Formula, Space group, measured, Functional, Result
Ga4SnBi2Te, I-42m, -, r2SCAN+rVV10, calculated density 6.42 g/cm^3; cohesive energy of the solid 2.98 eV atom⁻¹; electronic density of states at the Fermi level N(EF) 0.00 per eV per atom
TiSe5, Cmcm, -, r2SCAN+rVV10, calculated density 5.03 g/cm^3; energy relative to competing phases 4 meV atom⁻¹; cohesive energy of the solid 3.72 eV atom⁻¹; electronic density of states at the Fermi level N(EF) 0.01 per eV per atom
YV6Ge6, P6/mmm, -, r2SCAN, calculated density 6.92 g/cm^3; energy relative to competing phases 0 meV atom⁻¹; cohesive energy of the solid 4.73 eV atom⁻¹; electronic density of states at the Fermi level N(EF) 0.28 per eV per atom
LiPbI3 (lithium lead iodide), P21/m, -, r2SCAN+rVV10, calculated density 5.12 g/cm^3; energy relative to competing phases 19 meV atom⁻¹; cohesive energy of the solid 2.78 eV atom⁻¹
Zn2Ga, I4/mmm, -, r2SCAN+rVV10, calculated density 7.07 g/cm^3; energy relative to competing phases 60 meV atom⁻¹; cohesive energy of the solid 2.07 eV atom⁻¹; electronic density of states at the Fermi level N(EF) 0.22 per eV per atom
spinel cadmium indium sulfide, -, "density = 4.934 g/cm³ (spinel, X-ray density)", r2SCAN+rVV10, calculated density 4.86 g/cm^3; energy relative to competing phases -43 meV atom⁻¹; cohesive energy of the solid 3.51 eV atom⁻¹
MoSi2-type Hf2Cu, -, -, r2SCAN+rVV10, calculated density 12.71 g/cm^3; energy relative to competing phases -41 meV atom⁻¹; cohesive energy of the solid 5.99 eV atom⁻¹; electronic density of states at the Fermi level N(EF) 0.47 per eV per atom
BaAg2SiTe4, I222, -, r2SCAN, calculated density 5.68 g/cm^3; energy relative to competing phases 4 meV atom⁻¹; cohesive energy of the solid 3.33 eV atom⁻¹